| compound | system | method | remark | result |
|---|---|---|---|---|
| Ca/Ge co-substituted wurtzite GaN with cation-site fractions of 12.5% Ca and 12.5% Ge | stress-free, single Ga<sub>36</sub>Ca<sub>6</sub>Ge<sub>6</sub>N<sub>48</sub> special quasirandom structure, collective polarization reversal through the hexagonal-BN-like intermediate | DFT-r2SCAN | not checked against measurements | barrier height for polarization switching 408.0 meV per formula unit; energy of the polarization-reversed state with respect to the starting state, for a fixed dopant arrangement -3.0 meV per formula unit; c-axis spontaneous polarization, half the polarization change on switching 127.0 μC/cm2 |
| polar orthorhombic (Pca21) Hf<sub>0.75</sub>Zr<sub>0.25</sub>O<sub>2</sub> with Si on 6.25% of the cation sites | zero stress, single Hf<sub>23</sub>Zr<sub>7</sub>Si<sub>2</sub>O<sub>64</sub> SQS cell, homogeneous polarization switching with polar and spacer layers interchanged | r²SCAN+rVV10 | not checked against measurements | barrier height for polarization switching 39.8 meV per formula unit; energy of the polarization-reversed state with respect to the starting state, for a fixed dopant arrangement -3.9 meV per formula unit; c-axis spontaneous polarization, half the polarization change on switching 40.9 μC/cm2 |
| Sr-substituted polar orthorhombic HfO<sub>2</sub> with Sr on 3.12% of cation sites, having compensating vacancies on 1.56% and uncompensated vacancies on 1.56% of its O sites | cell relaxed to zero stress, single Hf<sub>31</sub>SrO<sub>62</sub> SQS, all units switched together through Pbcm, oxygen penetrating the cation planes | DFT-PBEsol | not checked against measurements | barrier height for polarization switching 158.3 meV per formula unit; energy of the polarization-reversed state with respect to the starting state, for a fixed dopant arrangement 7.6 meV per formula unit; c-axis spontaneous polarization, half the polarization change on switching 65.7 μC/cm2 |
| wurtzite AlN with As on 4.17% of the anion sites | stress-free, Al48N46As2 cell, uniform polarization reversal through the layered hexagonal structure | DFT (LDA) | not checked against measurements | barrier height for polarization switching 263.8 meV per formula unit; energy of the polarization-reversed state with respect to the starting state, for a fixed dopant arrangement 0.0 meV per formula unit; c-axis spontaneous polarization, half the polarization change on switching 130.9 μC/cm2 |
| polar orthorhombic (Pca21) HfO<sub>2</sub> with Nd on 6.25% of the cation sites and compensating vacancies on 1.56% of the O sites | (111) epitaxial film, biaxial strain of -2%, alloy modelled by one Hf<sub>30</sub>Nd<sub>2</sub>O<sub>63</sub> SQS, spatially uniform switching by oxygen transit through the metal planes, via Pbcm | r²SCAN+rVV10 | not checked against measurements | barrier height for polarization switching 142.2 meV per formula unit; energy of the polarization-reversed state with respect to the starting state, for a fixed dopant arrangement 10.2 meV per formula unit; c-axis spontaneous polarization, half the polarization change on switching 65.3 μC/cm2; spontaneous polarization along the film normal 39.0 μC/cm2 |
| polar orthorhombic (Pca21) ZrO2 with Y on 12.5% of the cation sites and W on 6.25% of the cation sites | stress-free, one quasi-random Zr26Y4W2O64 cell, uniform polarization reversal with oxygen crossing the cation planes, through Pbcm | HSE06 on r²SCAN+rVV10 geometries | not checked against measurements | barrier height for polarization switching 188.1 meV per formula unit |
| wurtzite Al0.75Sc0.25N with Si on 6.25% of the cation sites and compensating vacancies on 2.08% of the cation sites | (0001) film at -3% biaxial strain, one quasi-random Al32Sc12Si3N48 cell, uniform polarization reversal through the layered hexagonal structure | HSE06 on r²SCAN+rVV10 geometries | not checked against measurements | barrier height for polarization switching 490.2 meV per formula unit |
| Al,W-codoped polar orthorhombic Hf<sub>0.5</sub>Zr<sub>0.5</sub>O<sub>2</sub> (Pca2₁) with 6.25% Al and 3.12% W on the cation sites | zero stress, single Zr<sub>15</sub>Hf<sub>14</sub>Al<sub>2</sub>WO<sub>64</sub> SQS, lowest-energy unconstrained switching path found, 32 f.u. reversed | r²SCAN+rVV10 | not checked against measurements; may be too low; the saddle is unconfirmed | barrier height for polarization switching 15.8 meV per formula unit |
| Al,Mo-codoped polar orthorhombic HfO<sub>2</sub> (Pca2₁) with 6.25% Al and 3.12% Mo on the cation sites | cell relaxed to zero stress, single Hf<sub>29</sub>Al<sub>2</sub>MoO<sub>64</sub> SQS, all units switched together through Pbcm, oxygen penetrating the cation planes | DFT-PBEsol | not checked against measurements | barrier height for polarization switching 159.7 meV per formula unit; energy of the polarization-reversed state with respect to the starting state, for a fixed dopant arrangement 10.5 meV per formula unit; c-axis spontaneous polarization, half the polarization change on switching 76.3 μC/cm2 |
| polar orthorhombic (Pca21) Hf<sub>0.5</sub>Zr<sub>0.5</sub>O<sub>2</sub> with Gd on 12.5% of the cation sites and compensating vacancies on 3.12% of the O sites | (001) film under -2% biaxial strain, one quasirandom Hf<sub>14</sub>Zr<sub>14</sub>Gd<sub>4</sub>O<sub>62</sub> supercell, lowest of the unconstrained polarization-reversal paths found, 32 f.u. reversed | r²SCAN+rVV10 | not checked against measurements | barrier height for polarization switching 52.9 meV per formula unit |
| La,Gd-codoped polar orthorhombic (Pca2_1) Hf<sub>0.5</sub>Zr<sub>0.5</sub>O<sub>2</sub> with La on 6.25% and Gd on 6.25% of the cation sites and compensating vacancies on 3.12% of the O sites | zero stress, single Hf<sub>14</sub>Zr<sub>14</sub>La<sub>2</sub>Gd<sub>2</sub>O<sub>62</sub> SQS, lowest-energy unconstrained switching path found, 32 f.u. reversed | DFT-PBEsol | not checked against measurements | barrier height for polarization switching 75.3 meV per formula unit |
| polar orthorhombic (Pca21) HfO2 with La on 6.25% of the cation sites and compensating vacancies on 1.56% of the O sites, with the dopants filling adjacent cation planes in turn, normal to the polar phase's b axis | stress-free, Hf30La2O63 cell, lowest unconstrained path found for polarization reversal in 32 formula units | HSE06 on r²SCAN+rVV10 geometries | not checked against measurements | barrier height for polarization switching 44.8 meV per formula unit |